First-principles data

Q: What does r2SCAN meta-GGA give for an O atom (bonded to 1 In, 1 Ga and 1 Zn; 3.42 Å from the defect) at interstitial H (charge +1; as a hydroxyl; nearest metals Zn at 2.5 Å, In at 2.6 Å, In at 2.6 Å, In at 2.7 Å and Ga at 2.9 Å) in amorphous InGaZnO4 of low density (5.53 g/cm³) (remark: not checked against measurements; a learned potential made the glass; without the cell's charged background, about 0.2 eV higher per unit of positive charge; with the core hole its sign may differ)?
A: The O 1s XPS binding energy shift (initial-state approximation) referenced to the mean of all O sites in the defect-free film is -0.18 eV and the O 1s BE shift (initial state only, same atom, defective minus pristine) is 0.12 eV.